When a surface Ir atom (bonded to 9 Ir, and to Cl of the adsorbate; level with the adsorbate-free surface's top heavy atom; one of 4 alike) beside reacted MoOCl4 (split into Cl3MoO (on Ir) and Cl (on Ir)) on bare Ir(111) (coverage 0.98 per nm²) is calculated with r2SCAN ΔSCF on r2SCAN+rVV10 geometries (remark: its lab check passed, but had no case like this; other products may be lower), the Ir 4f7/2 binding energy (referenced to the Fermi level, calibrated to one measured line) is 60.47 eV, the ΔE<sub>B</sub>(Ir 4f7/2) relative to the substrate line is -0.34 eV, the initial-state contribution to the Ir 4f7/2 core-level shift relative to the substrate peak is -0.33 eV and the final-state component of the Ir 4f7/2 CLS (referenced to the substrate line) is -0.01 eV.